Ir(111), with a quarter layer of O in fcc hollows (2×2), surface Ir atom (bonded to H and 9 Ir, and to C of the adsorbate; 1.2 Å below the adsorbate-free surface's top heavy atom) beside intact adsorbed CH2, coverage 0.98 per nm² by RPBE ΔSCF on r²SCAN+rVV10 geometries (remark: partly dissociated, with a bond stretched by over 18%; at best metastable, as a reacted form is lower) → Ir 4f7/2 binding energy (referenced to the Fermi level, calibrated to one measured line) 60.56 eV, Ir 4f7/2 chemical shift referenced to the substrate's own Ir 4f7/2 line -0.25 eV